HfSiO4 [I41/amd], La on Hf's site next to P on Si's site, charge -1, spin 1/2, about C1 symmetry, nucleus: P with 4 O at 1.58 to 1.68 Å, part of the defect and with the most spin
functional: DD-PBE0 on HSE06 geometries
remark: this charge is never the stable one
net unpaired spin inside the atomic Voronoi polyhedron: 0.488 electrons

zinc-blende InP [F-43m], S on P's site next to a vacancy of P, charge +1, spin 1/2, about C1 symmetry, nucleus: In with 3 P at 2.56 to 2.60 Å and 1 In at 3.22 Å, with the most spin
functional: hybrid DFT (HSE06)
remark: this charge is never the stable one
net unpaired spin inside the atomic Voronoi polyhedron: 0.271 electrons
local s-channel spin population (PAW-sphere projection): 0.075 electrons
p-orbital spin population in the atom's PAW sphere: 0.151 electrons
d-projected spin magnetization within the atom's PAW sphere: 0.005 electrons

wurtzite GaN [P63mc], Cd on Ga's site next to Mn on Ga's site, charge -1, spin 2, about Cs symmetry, nucleus: Mn with 4 N at 1.87 to 2.01 Å, part of the defect and with the most spin
functional: hybrid DFT (HSE06)
net unpaired spin inside the atomic Voronoi polyhedron: 3.821 electrons
local s-channel spin population (PAW-sphere projection): 0.025 electrons
p-orbital spin population in the atom's PAW sphere: 0.056 electrons
d-projected spin magnetization within the atom's PAW sphere: 3.647 electrons

rutile GeO2 [P42/mnm], Si on Ge's site next to a vacancy of Ge, charge -2, spin 1, about C1 symmetry, nucleus: O with 2 Ge at 1.90 to 1.91 Å, with the most spin
functional: r2SCAN on HSE06 geometries
net unpaired spin inside the atomic Voronoi polyhedron: 0.801 electrons

alpha-quartz SiO2 [P3221], Bi on Si's site, charge 0, spin 1/2, about C1 symmetry, nucleus: Si with 4 O at 1.59 to 1.63 Å, 1.62 Å from the atom with the most spin
functional: PBEsol on HSE06 geometries
net unpaired spin inside the atomic Voronoi polyhedron: 0.003 electrons

monoclinic zirconia, aluminum–tantalum complex (Al_Zr–Ta_Zr), charge +1, spin 1/2, about C1 symmetry, nucleus: Al with 6 O at 1.85 to 2.07 Å, part of the defect, 2.07 Å from the atom with the most spin
functional: DD-PBE0 on HSE06 geometries
remark: a lower, rearranged state exists
net unpaired spin inside the atomic Voronoi polyhedron: -0.008 electrons

cubic yttrium oxide [Ia-3], nitrogen–silicon complex (N_O–Si_Y), charge +3, spin 1/2, on the Y site with 6 O at a mean 2.28 Å, about C1 symmetry, nucleus: Si with 3 O at 1.64 to 1.66 Å and 1 N at 1.81 Å, part of the defect, 1.81 Å from the atom with the most spin
functional: PBEsol on HSE06 geometries
net unpaired spin inside the atomic Voronoi polyhedron: 0.004 electrons

zinc-blende GaP [F-43m], Pt on Ga's site, charge -2, spin 1/2, about Cs symmetry, nucleus: P with 4 Ga at 2.36 to 2.38 Å, 6.03 Å from the atom with the most spin
functional: PBEsol on HSE06 geometries
net unpaired spin inside the atomic Voronoi polyhedron: 0.016 electrons

monoclinic hafnium oxide [P21/c], zirconium–oxygen complex (Zr_Hf–O_i), charge +1, spin 1/2, about C1 symmetry, nucleus: Hf with 7 O at 2.05 to 2.26 Å, 3.22 Å from the atom with the most spin
functional: PBEsol on HSE06 geometries
remark: this charge is never the stable one
net unpaired spin inside the atomic Voronoi polyhedron: 0.001 electrons

diamond-cubic Ge [Fd-3m], interstitial H, at the measured lattice, charge 0, spin 1/2, about D3d symmetry, nucleus: Ge with 4 Ge at 2.45 Å, 9.24 Å from the atom with the most spin, mean of 6 alike
functional: hybrid DFT (HSE06)
remark: this charge is never the stable one; probably depends on the cell's size
net unpaired spin inside the atomic Voronoi polyhedron: 0.001 electrons
local s-channel spin population (PAW-sphere projection): 0.001 electrons

4H-silicon carbide, silver in an interstitial position (Ag_i), 4H polytype, charge 0, spin 1/2, about Cs symmetry, nucleus: Si with 4 C at 1.85 to 1.91 Å and 1 Si at 2.44 Å, 2.44 Å from the atom with the most spin
functional: DD-PBE0 on HSE06 geometries
remark: this charge is never the stable one
net unpaired spin inside the atomic Voronoi polyhedron: 0.045 electrons

tetragonal rutile tin dioxide, niobium–zinc complex (Nb_Sn–Zn_Sn), charge +1, spin 1, about C1 symmetry, nucleus: Sn with 6 O at 2.02 to 2.20 Å, 4.93 Å from the atom with the most spin
functional: PBEsol on HSE06 geometries
remark: not a gapped ground state in this method
net unpaired spin inside the atomic Voronoi polyhedron: -0.006 electrons